Calculated properties

Na3Mn2CrTe6 in C2/m | r2SCAN+rVV10 | magnetic polarization J 0.40 T | spin polarization ratio at the Fermi level 97 %